First-principles data

Crystal & System & Functional & Remark & Minimum Si–Si bond length [Å] & Longest Si-Si bond distance [Å] & Distance from surface Si to the bonded Cl atom of the adsorbate [Å] \\
\hline
clean Si(100)-p(2×2) surface with asymmetric dimers & surface Si atom (bonded to 3 Si, and to Cl of the adsorbate; 0.6 Å below the adsorbate-free surface's top heavy atom) beside intact adsorbed SiMe2Cl2, areal coverage of 0.85 per square nanometer & r2SCAN+rVV10 & at best metastable, as a reacted form is lower & 2.35 & 2.40 & 2.50 \\